## amorphous Si3N4 with 4.3 NH2 and 4.3 NH per nm², reaction [C5H7O2]* + Ru(tmm)(CO)3 → [C5H7O2]Ru(tmm)(CO)2* + CO (Ru(tmm)(CO)3 = tricarbonyl(trimethylenemethane)ruthenium) at a full inhibitor layer of acetylacetone (enol) (bound by Hacac + NH2* → C5H7O2* + NH3; 3.4 per nm²), less one molecule per cell,, 1.16 nm² cell
rev-vdW-DF2//r2SCAN+rVV10 results
remark: not checked against measurements; its edge-sharing tetrahedra may be unusually reactive; one patch of a glass that a learned potential made; the slab has a lower form
reaction energy with the products still adsorbed, referenced to the separated reactants: 0.59 eV
reaction energy from the separated reactants to the separated products: 0.76 eV

## dissociation step *Ti(NH3)I3 → *TiI3 + *NH3 on the (100) facet of TiN terminated by both N and Ti
RPBE//rev-vdW-DF2 results
remark: this method puts whole depositions too far uphill
reaction energy at infinite separation of the adsorbed species: 0.10 eV

## Zn(C2H5)* + H* → Zn* + C2H6* on the Mo(110) surface
rev-vdW-DF2 results
remark: this method puts whole depositions too far uphill
reaction energy at infinite separation of the adsorbed species: -0.03 eV

## surface reaction SiH2* → SiH* + H* on the Ni-terminated δ-Ni2Si(100) surface (axes b < a < c)
rev-vdW-DF2 results
remark: not checked against measurements
reaction energy at infinite separation of the adsorbed species: 0.03 eV

## amorphous SiO2 with 4.1 OH per nm², reaction [C4H11O2Si]* + Ru(tmm)(CO)3 → [C4H11O2Si]Ru(tmm)(CO)2* + CO (Ru(tmm)(CO)3 = tricarbonyl(trimethylenemethane)ruthenium) at a full inhibitor layer of butyltrihydroxysilane (bound by Si(nBu)(OH)3 + H* → SiC4H11O2* + H2O; 2.8 per nm²), 1.45 nm² cell
r2SCAN+rVV10 results
remark: not checked against measurements; one patch of a glass that a learned potential made; the separated products may be too high; the slab has a lower form
reaction energy from the separated reactants to the separated products: 0.93 eV

## amorphous Si2N2O with 1.7 NH2, 3.4 OH and 3.4 NH per nm², reaction O-H* + BCl3 → O-BCl2* + HCl, 1.18 nm² cell
rev-vdW-DF2//r2SCAN+rVV10 results
remark: not checked against measurements; its edge-sharing tetrahedra may be unusually reactive; one patch of a glass that a learned potential made; the slab has a lower form
reaction energy from the separated reactants to the separated products: -0.74 eV

## amorphous HfO2 with 6.7 OH/nm², reaction O-H* + Hf(NMe2)4 → O-Hf(NMe2)3* + HNMe2 (Hf(NMe2)4 = tetrakis(dimethylamido)hafnium), surface cell area 1.19 nm²
r2SCAN+rVV10 results
remark: not checked against measurements; one patch of a glass that a learned potential made
reaction energy with the products still adsorbed, referenced to the separated reactants: -3.16 eV
reaction energy from the separated reactants to the separated products: -2.08 eV
by-product desorption energy: 1.08 eV

## H-containing amorphous SiOCN (11 at.% H, simulated as Si40O40N18C10H14), reaction Si-N + HCl → Si-Cl + H-N of one molecule with one Si-N bond, attack at Si bearing 2 O and 2 N, on one 1.75 Å bond picked for its low-lying product, the leaving N shared by 3 Si at 125° and 126° to the bond
r2SCAN on r2SCAN+rVV10 geometries results
remark: the same calculation in r2SCAN+rVV10 missed its lab check on reaction energies; the glass is a bond-switching model
reaction energy relative to the gas-phase molecule and the pristine glass (negative = exothermic): -0.85 eV